Formula & Space group & Case & Method & Near-Fermi-level density of states (DOS, window half-width ≈ 0.2 eV) [states/eV per atom] & Fermi-surface average of v$_{F}$ [10⁵ m/s] \\
\hline
cubic AuZn & Pm$\bar{3}$m & same cell size and shape as AuCu & r²SCAN+rVV10 & 0.212 & 16.07 \\